According to r2SCAN, ordered NiVSe1.5S1.5 (Pm) has a density of 5.505 g/cm³, a mean distance to the nearest neighbour of 2.323 Å, a lattice constant a of 6.224 Å, a lattice constant b of 3.347 Å, a lattice constant c of 8.341 Å and a β of the conventional cell of 106.5 °.

At the PBEsol level, the Fe-Co-Pt compound FeCoPt5 (R3m) shows a density of states within about 0.2 eV of the Fermi level of 1.018 states/eV per atom, a spin polarisation near the Fermi level of -21.53 % and a largest spin moment on one atom of 2.918 μB.

At the LDA level, SrMgPF (P4/nmm) shows an electron effective mass of 0.42 electron masses.

According to PBEsol, B3Al3As2Sb4 (P3m1) has a volume of 21.6 Å³ per atom.

According to PBEsol, strontium magnesium cadmium silicide (SrMgCdSi2) (P4_2/mmc) has an elastic constant C33 of 104.3 GPa, an elastic constant C44 of 29.96 GPa, a Poisson's ratio (Hill average) of 0.266, a longitudinal speed of sound in a polycrystal of 4.869 km/s, a transverse speed of sound in a polycrystal of 2.748 km/s and an elastic Debye temperature of 325.4 K.

According to r2SCAN, strontium manganese bismuth oxide (Sr3MnBi2O9) (P-3m1) has a density of states within about 0.4 eV of the Fermi level of 0.082 states/eV per atom, a spin polarisation near the Fermi level of 8.25 % and a largest spin moment on one atom of 2.875 μB.

At the vdW-DF-cx level, SnNbS2Se2 (P-3m1) shows a density of states within about 0.2 eV of the Fermi level of 0.376 states/eV per atom.

At the LDA level, lead germanide (PbGe3) (I-42d) shows a density of states within about 0.2 eV of the Fermi level of 0.098 states/eV per atom.